First-principles data

Within BLYP, a (001) film of Ba2LaO3 (about 12 Å thick (on the ordered crystal's own axes), with Ca for the outermost Ba) is found to have a workfunction of 0.90 eV.
the Sr2BiI (11-20) surface in R-3m (9.7 Å thick layer) was studied in DFT (r2SCAN), where its E_vac − E_CBM equals 2.58 eV.
the Bi2SbTe (10-10) surface in R-3m (8.0 Å thick layer) was studied in hybrid DFT (HSE06) (remark: doubtful), where its DOS within ~0.2 eV of E_F equals 0.374 states/eV per atom.
Within MACE-MPA-0 (machine-learned potential), BaCaScTaO6 in F-43m (remark: doubtful: the cell and its end members may not have kept one structure) is found to have a mixing enthalpy with respect to Fm-3m Ba2ScTaO6 and Fm-3m Ca2ScTaO6 of 8.063 meV per atom.
Within vdW-DF2, the CaAg2SnS4 (100) surface in I-42m (15.3 Å thick layer) is found to have an E_vac − E_CBM of 4.86 eV.
Within DFT (PBEsol), Sr3CaFePtO8 in Amm2 is found to have a DOS within ~0.4 eV of E_F of 0.260 states/eV per atom, an electron spin polarization in an energy window around E_F of -24.96 % and a largest local magnetic moment (spin contribution) of 2.931 μ_B.
A (001)-oriented film of Ir2RhAl8 (approximately 11 Å thick, indexed in the unit cell of the ordered structure) was studied in hybrid DFT (HSE06), where its DOS within ~0.2 eV of E_F equals 0.241 states/eV per atom.
Within PBEsol+DMFT, BaCoSe2O8 in C2/m is found to have a max. long-lived d moment (PM state) of 2.854 μ_B and a maximum equal-time d-shell moment of 2.884 μ_B.
Within DFT (PBEsol), Rh5Pt3 in P4/mmm is found to have a DOS within ~0.2 eV of E_F of 1.640 states/eV per atom, a G_VRH of 140.3 GPa, a Young's modulus E in the Hill approximation of 362.9 GPa, a C11 of 496.3 GPa, a C12 of 164.6 GPa and a C13 of 222.2 GPa.
Within SOGGA, NaLiCuAs in Ama2 is found to have a G_VRH of 20.28 GPa, a Young's modulus E in the Hill approximation of 51.84 GPa, a maximum zone-centre phonon frequency ω_max of the modelled cell of 316.4 1/cm, a Poisson's ratio (Voigt–Reuss–Hill average) of 0.278, a longitudinal acoustic velocity (polycrystalline average) of 4.125 km/s and an isotropic aggregate V_S of 2.286 km/s.
MoAl4 in Cm was studied in optPBE-vdW, where its DOS within ~0.4 eV of E_F equals 0.358 states/eV per atom.
Within r²SCAN+D3(BJ)-ATM, the Cu_{Ag} defect in beta-silver aluminum oxide (site fraction 1/8) is found to have a calculated energy gap between occupied and unoccupied states of 0.312 eV.
Within hybrid DFT (HSE06), Ga3AlPN2As in Pm (remark: doubtful: it includes the strain energy of another functional's geometry) is found to have an enthalpy of formation of -0.46 eV atom⁻¹.
Ta2Mo in I4/mmm was studied in hybrid DFT (HSE06), where its DOS within ~0.2 eV of E_F equals 0.796 states/eV per atom and its avg. Fermi velocity v_F equals 5.501 10⁵ m/s.
Within DFT (PBEsol), HfTiNi2Si2 in P-4m2 (remark: doubtful) is found to have a total (electronic + ionic) dielectric constant of 26.4.
Within HISS, the In3BiTe4 (100) surface in I4/mmm (15.6 Å thick layer) is found to have a DOS within ~0.2 eV of E_F of 0.436 states/eV per atom.
The Bi_{Sn} defect in SnPtO4 in P2/m (site fraction 1/4) was studied in hybrid DFT (HSE06) (remark: doubtful: it includes the strain energy of another functional's geometry), where its substitution energy E_sub equals 3.19 eV.
A two-dimensional crystal of Zr3TiSe8 in R-3m (number of layers: 1) was studied in rVV10, where its E_vac − E_CBM equals 5.45 eV.
Zn2PAt in I-42d was studied in DFT (PBEsol) (remark: doubtful), where its one-third of the trace of the high-frequency dielectric tensor equals 8.666 and its directionally averaged long-wavelength refractive index equals 2.944.
Within SevenNet-0 (machine-learned potential), the Na_{Ta} defect in hexagonal ditantalum nitride in P-31m (site fraction 1/18) is found to have a substitution energy E_sub of 2.23 eV.
The Te_{Br} defect in caesium hexafluorobromate (CsBrF6) in R-3m (site fraction 1/4) was studied in revTPSS (remark: doubtful: it includes the strain energy of another functional's geometry), where its substitution energy E_sub equals -6.10 eV.
Within DFT (r2SCAN), the Y3CuAl3Si2 (10-10) surface in P-62m (11.9 Å thick layer) (remark: doubtful) is found to have a DOS within ~0.2 eV of E_F of 0.456 states/eV per atom.
Within DFT (PBEsol), the P_{S} defect (next to 1 Ag, 3 Ba and 2 Bi) in Ba2Ag5BiS6 in C2/m (site fraction 1/18) is found to have a substitution energy E_sub of 1.98 eV.
Within DFT (PBEsol), the Si_{Ga} defect in V2Ni9Ga in P4/mmm (site fraction 1/4) (remark: doubtful) is found to have a total spin moment m_s of the cell of 2.155 μ_B.